Computed values

* ordered Hf0.5Zr0.5O2 (space group Pc), complex of W replacing Hf and a Zr vacancy, polar orthorhombic phase, Hf and Zr in alternate (001) planes, charge -1, spin 1/2, about C1 symmetry, nucleus: Zr with 7 O at 2.00 to 2.29 Å, 2.13 Å from the atom with the most spin: HSE (remark: this charge is never the stable one; the isotropic part lacks core polarization) axial hyperfine parameter b of ⁹¹Zr (defined by A∥ = a + 2b) -1.22 MHz